{"formula": "LiGeCl3", "sg": "R3c", "xc": "r2SCAN+rVV10", "mass per unit volume [g cm⁻³]": 2.57, "decomposition energy (negative if stable) [meV atom⁻¹]": 23, "atomization energy per atom [eV/atom]": 3.33}
{"formula": "niobium ruthenium boride NbRuB₃", "sg": "Cmcm", "xc": "r2SCAN", "mass per unit volume [g cm⁻³]": 7.98, "decomposition energy (negative if stable) [meV atom⁻¹]": -3, "atomization energy per atom [eV/atom]": 6.84, "DOS at the Fermi level [per eV per atom]": 0.41}
{"formula": "LaAu intermetallic", "sg": "Pm3̄m", "xc": "r2SCAN", "mass per unit volume [g cm⁻³]": 10.39, "decomposition energy (negative if stable) [meV atom⁻¹]": 63, "atomization energy per atom [eV/atom]": 4.51, "DOS at the Fermi level [per eV per atom]": 0.76}
{"formula": "MgGa intermetallic", "sg": "I4₁/a", "xc": "r2SCAN", "mass per unit volume [g cm⁻³]": 4.12, "decomposition energy (negative if stable) [meV atom⁻¹]": 8, "atomization energy per atom [eV/atom]": 2.44, "DOS at the Fermi level [per eV per atom]": 0.31}
{"formula": "zinc scandium nitride ZnSc₃N₂", "sg": "P6₃/mmc", "xc": "r2SCAN", "mass per unit volume [g cm⁻³]": 4.42, "decomposition energy (negative if stable) [meV atom⁻¹]": 97, "atomization energy per atom [eV/atom]": 5.35, "DOS at the Fermi level [per eV per atom]": 0.50}
{"formula": "niobium phosphide", "sg": "I4₁md", "xc": "r2SCAN", "mass per unit volume [g cm⁻³]": 6.44, "atomization energy per atom [eV/atom]": 6.02, "DOS at the Fermi level [per eV per atom]": 0.054, "observed": "density = 6.5 g/cm³ (tetragonal, 298 K)"}
{"formula": "Ga₄SnSb₂Se", "sg": "I4̄2m", "xc": "r2SCAN+rVV10", "mass per unit volume [g cm⁻³]": 5.44, "decomposition energy (negative if stable) [meV atom⁻¹]": 47, "atomization energy per atom [eV/atom]": 3.21}
{"formula": "K2NiF4-type potassium tetrafluorocobaltate(II)", "sg": "I4/mmm", "xc": "r2SCAN", "mass per unit volume [g cm⁻³]": 3.30, "decomposition energy (negative if stable) [meV atom⁻¹]": -5, "atomization energy per atom [eV/atom]": 4.14, "observed": "density = 3.22 g/cm³"}
{"formula": "Ba5Bi2O2", "sg": "C2/m", "xc": "r2SCAN+rVV10", "mass per unit volume [g cm⁻³]": 6.13, "decomposition energy (negative if stable) [meV atom⁻¹]": 89, "atomization energy per atom [eV/atom]": 4.32}
{"formula": "Ga₂Si₂O₇", "sg": "P2₁/c", "xc": "r2SCAN", "mass per unit volume [g cm⁻³]": 4.24, "decomposition energy (negative if stable) [meV atom⁻¹]": 32, "atomization energy per atom [eV/atom]": 5.74}
{"formula": "Al2Se3", "sg": "R-3c", "xc": "r2SCAN", "mass per unit volume [g cm⁻³]": 4.70, "decomposition energy (negative if stable) [meV atom⁻¹]": 87, "atomization energy per atom [eV/atom]": 3.87, "observed": "Al2Se3 (defect wurtzite, P63mc): density = 3.91 g/cm³; Al2Se3 (phase not stated): cohesive energy = 3.93 eV per atom (heats of formation)"}
{"formula": "iron(II) oxide", "sg": "P1̄", "xc": "r2SCAN", "mass per unit volume [g cm⁻³]": 6.20, "decomposition energy (negative if stable) [meV atom⁻¹]": 179, "atomization energy per atom [eV/atom]": 5.01, "DOS at the Fermi level [per eV per atom]": 0.21, "observed": "FeO (cubic, Fm-3m): cohesive energy = 4.8079 eV per atom (0 K); FeO (wüstite, NaCl type, Fm-3m): density = 5.7 g/cm³ (iron-deficient Fe1-xO)"}
{"formula": "lithium gallium fluoride Li₅GaF₈", "sg": "Cmmm", "xc": "r2SCAN", "mass per unit volume [g cm⁻³]": 3.12, "decomposition energy (negative if stable) [meV atom⁻¹]": 41, "atomization energy per atom [eV/atom]": 4.35}
{"formula": "NdNiRu intermetallic", "sg": "Imma", "xc": "r2SCAN", "mass per unit volume [g cm⁻³]": 9.76, "decomposition energy (negative if stable) [meV atom⁻¹]": -7, "DOS at the Fermi level [per eV per atom]": 0.75}
{"formula": "NaBaScSi₂O₇", "sg": "P2₁/m", "xc": "r2SCAN", "mass per unit volume [g cm⁻³]": 3.87, "decomposition energy (negative if stable) [meV atom⁻¹]": -1, "atomization energy per atom [eV/atom]": 6.23}
{"formula": "Zr₂IrAl₃ intermetallic", "sg": "P6₃/mmc", "xc": "r2SCAN", "mass per unit volume [g cm⁻³]": 7.40, "decomposition energy (negative if stable) [meV atom⁻¹]": 11, "atomization energy per atom [eV/atom]": 5.72, "DOS at the Fermi level [per eV per atom]": 0.53}